Crystal & Symmetry & Case & Theory & Remark & Result \\
\hline
KZn2Bi2 & I4/mmm & - & r2SCAN+rVV10 & - & minimum plasma energy over polarizations 0.82 eV; solar absorptance α_s (flat surface) 54 %; plasmonic FOM (−Re ε/Im ε) at 1550 nm 3.45; reflectance (1550 nm) 74 %; absolute reflectance anisotropy between polarizations at 1550 nm 60 points \\
ThFeAsN & #129 & - & DFT (r2SCAN) & - & atomic volume 18 Å3/atom \\
ScRhGeH & #129 & - & isotropic Eliashberg theory in PBEsol & - & superconducting critical temperature T_c from the isotropic Eliashberg equations 1.2 K \\
Sr2Pd2Al & Fdd2 & - & DFT (r2SCAN) & - & solar absorptance α_s (flat surface) 39 %; plasmonic FOM (−Re ε/Im ε) at 350 nm 0.21; reflectance (350 nm) 39 %; daylight transmittance at a film thickness of 10 nm 42 %; absolute reflectance anisotropy between polarizations at 350 nm 14 points; second-largest principal plasma energy ħω_p as a fraction of the largest 0.78 \\
Sr3LaInO6 & #167 & - & a learned potential, which relaxed it where DFT didn't & - & volume after relaxation with a machine-learning potential only 15.52 Å3/atom; formation energy (MLIP relaxation, no DFT) -2.927 eV atom⁻¹; energy above hull after MLIP-only relaxation 65 meV atom⁻¹ \\
Li2PdH & #166 & - & DFT (r2SCAN) & - & E_form -0.4 eV atom⁻¹ \\
Li3MgPd2Ge2 & #160 & - & r2SCAN, from the optical spectrum & - & conduction-electron plasma energy 6.89 eV \\
InSeBr (indium selenide bromide) & #59 & - & r2SCAN+rVV10 & or more & maximum eigenvalue of the hole effective-mass tensor 50 mₑ \\
NbO2Cl (niobium dioxide chloride) & #40 & - & r2SCAN+rVV10 & - & min. optical phonon freq. 58 cm^-1; highest zone-centre vibrational frequency including the LO shift 929 cm^-1; combined spectral width of the hyperbolic regions 632 cm^-1; frequency of the softest polar mode 129 cm^-1 \\
CsB6 & #221 & - & DFT (r2SCAN) & - & theoretical density 4.00 g/cm^3; energy above the lowest-energy combination of other phases 132 meV atom⁻¹; cohesion energy 5.27 eV atom⁻¹; DOS at E_F 0.23 per eV per atom \\
AgP8I & #2 & - & DFT (r2SCAN) & - & conduction-band density of states effective mass 0.52 mₑ; smallest principal value of the conduction-band effective mass tensor 0.24 mₑ; effective electron mass m_n* in the direction of largest mass 1.46 mₑ; vertical energy gap from the conduction band edge to the next band up 0.42 eV; hole DOS mass 2.38 mₑ; minimum eigenvalue of the hole effective-mass tensor 0.20 mₑ \\
Li3BiZn2O6 & C2/m & - & full matrix elements in PBEsol, on HSE06's bands & - & mobility of electrons from a full-matrix-element calculation 86 cm²/(V s) \\
Pt5GaAs & #123 & - & DFT (r2SCAN) & - & atomic volume 16 Å3/atom \\
AlPS4 & P-42c & - & rev-vdW-DF2 & - & theoretical density 2.15 g/cm^3; energy above the lowest-energy combination of other phases -4 meV atom⁻¹ \\
CsGaCr2O8 & #12 & - & hybrid DFT (HSE06) & - & calculated band gap E_g 3.8 eV \\
Tl2Pd5Se6 & #164 & - & DFT (r2SCAN) & - & magnetization M 0.0 μB per atom \\
BrCl3 (bromine trichloride) & #4 & - & HSE06+D3 & - & calculated lowest direct bandgap 3.34 eV; theoretical density 2.81 g/cm^3; energy above the lowest-energy combination of other phases 154 meV atom⁻¹ \\
CsBi2ClF6 & #164 & - & r2SCAN, of the electrons alone, at long wavelengths & - & optical anisotropy Δn 0.066; refr. index 1.806 \\
Ag2ZnCl4 & I-42m & - & DD-r2SCANH with spin-orbit coupling & - & calculated band gap E_g 5.3 eV \\
Hg3SiSe2F6 & #164 & - & r2SCAN+D4 & - & calculated lowest direct bandgap 4.10 eV \\
SrRh2P4 & I4/mmm & - & DFT (r2SCAN) & - & highest Γ-point phonon frequency without LO–TO splitting 531 cm^-1; min. optical phonon freq. 85 cm^-1; in-phase vibration frequency of Sr and its periodic replicas 104 cm^-1 \\
Pd4Be3 & #123 & - & phonons alone in PBEsol, at 300 K & - & electron mean free path at room temperature 26.5 nm \\
Nb2CCl2 & #164 & - & r2SCAN+rVV10 & - & E_form -1.1 eV atom⁻¹ \\
ThRh2Ge2 & #139 & - & linear response in PBEsol & - & λ_e-ph 0.39 \\
GaGeS & #166 & - & HSE06+D3 & - & E_form -0.5 eV atom⁻¹ \\
SrPt3Be2 & #191 & - & DFT (r2SCAN) & - & E_form -0.9 eV atom⁻¹ \\
Pd7Be & R3 & - & DFT (r2SCAN) & - & magnetization M 0.0 μB per atom \\
P2Se2S & C2 & - & r2SCAN+rVV10 & - & E_form -0.1 eV atom⁻¹ \\
Sr2CuSbBr2 & R3m & - & hybrid DFT (HSE06) & - & calculated band gap E_g 1.5 eV \\
TlAgI2 & I4/mcm & - & hybrid DFT (HSE06) & - & calculated lowest direct bandgap 2.05 eV \\
Li3GaAl2O6 & #12 & gap: G0W0 & the Bethe-Salpeter equation (on r2SCAN's bands, from G0W0's gap) & - & calculated excitation energy of the lowest bright exciton (using the G0W0 quasiparticle gap) 8.20 eV \\
SrCdBiH & #164 & element: Sr & PET-OMAD, harmonic, on a structure that the potential relaxed and DFT didn't & - & frequency of the softest zone-centre optic mode with a machine-learning interatomic potential (negative when imaginary) 45 cm^-1; highest zone-centre mode wavenumber from an ML force field neglecting LO/TO splitting 1259 cm^-1; lowest vibrational wavenumber among modes that double the unit cell (machine-learned force field, negative when imaginary) -11 cm^-1; largest imaginary phonon frequency from a machine-learning potential (given as negative, 0 if none) -20 cm^-1; highest phonon frequency from a machine-learned interatomic potential 1259 cm^-1 \\